vdW-DF3-opt2 run on TlAs₄O₆Br (space group P6/mmm) finished: density = 5.12 g/cm³, energy above competing phases = -1 meV/atom
rev-vdW-DF2 run on AlTeI (space group Pmmn) finished: magnetic moment = 0.00 μB per atom